Calculated properties

GFN1-xTB (tight binding) predicts that zincblende SnGe has an energy per atom referenced to the P2 structure of 138.0 meV atom⁻¹.